Simulation summary

Compound	Space group	Case	Functional	Remark	Result
Co2Ir3 (0001)	#166	Ir-terminated, with Co, Ir and Co beneath	DFT-r2SCAN	-	local moment on the cobalt atoms nearest the surface 2.14 μ_B
gamma-O7Si2Y2	-	aluminum atom occupying a silicon lattice site (AlSi)	r2SCAN with HSE06 band edges	further charges may be stable	zero-phonon transition energy for electron capture by the q = 0 defect 5.56 eV; reorganization energy for electron capture by the q = 0 defect 1.08 eV; mean phonon energy of the q → q − 1 electron-capture transition with q = 0 62 meV; lower bound to the Huang-Rhys S factor for electron capture at a centre in charge state 0 17.5; classical activation energy for non-radiative electron capture by a centre of charge 0 4.66 eV; emission peak energy for radiative electron capture in charge state 0 4.48 eV